Simulation summary

| compound | symmetry | method | result |
|---|---|---|---|
| Na2MgSiO4 | Pna2_1 | DFT (r2SCAN) | mean phonon frequency (Na) 200 cm-1; mean phonon frequency (Mg) 374 cm-1; mean phonon frequency (Si) 584 cm-1; mean phonon frequency (O) 473 cm-1 |
| BaSiO3 | P2_12_12_1 | DFT (r2SCAN) | mean phonon frequency (Ba) 94 cm-1; mean phonon frequency (Si) 585 cm-1; mean phonon frequency (O) 465 cm-1 |
| SrZrSi2O7 | C2 | DFT (r2SCAN) | mean phonon frequency (Sr) 144 cm-1; mean phonon frequency (Zr) 232 cm-1; mean phonon frequency (Si) 586 cm-1; mean phonon frequency (O) 488 cm-1 |
| Hf2ZrN2 | R-3m | DFT (r2SCAN) | mean phonon frequency (Hf) 137 cm-1; mean phonon frequency (Zr) 207 cm-1; mean phonon frequency (N) 475 cm-1 |
| Ti2AlN | R3m | DFT (r2SCAN) | mean phonon frequency (Ti) 286 cm-1; mean phonon frequency (Al) 248 cm-1; mean phonon frequency (N) 555 cm-1 |
| CoIn2SnO6 | R3 | r²SCAN+U | mean phonon frequency (Co) 197 cm-1; mean phonon frequency (In) 173 cm-1; mean phonon frequency (Sn) 211 cm-1; mean phonon frequency (O) 436 cm-1 |
| LaCuGa3 | I4mm | DFT (r2SCAN) | mean phonon frequency (La) 107 cm-1; mean phonon frequency (Cu) 159 cm-1; mean phonon frequency (Ga) 143 cm-1 |
| SrAl2Si2 | P-3m1 | DFT (r2SCAN) | mean phonon frequency (Sr) 113 cm-1; mean phonon frequency (Al) 253 cm-1; mean phonon frequency (Si) 274 cm-1 |
| RbC4O2N2H3S | C2/m | DFT (r2SCAN) | mean phonon frequency (Rb) 65 cm-1; mean phonon frequency (C) 909 cm-1; mean phonon frequency (O) 480 cm-1; mean phonon frequency (N) 758 cm-1; mean phonon frequency (H) 1703 cm-1; mean phonon frequency (S) 238 cm-1 |
| monoclinic InSe | C2/m | r²SCAN+rVV10 | mean phonon frequency (In) 112 cm-1; mean phonon frequency (Se) 141 cm-1 |
| BaNiNpS3 | Cmcm | DFT (r2SCAN) | mean phonon frequency (Ba) 85 cm-1; mean phonon frequency (Ni) 139 cm-1; mean phonon frequency (Np) 103 cm-1; mean phonon frequency (S) 236 cm-1 |
| Mn2GeSe4 | Pnma | DFT (r2SCAN) | mean phonon frequency (Mn) 128 cm-1; mean phonon frequency (Ge) 199 cm-1; mean phonon frequency (Se) 139 cm-1 |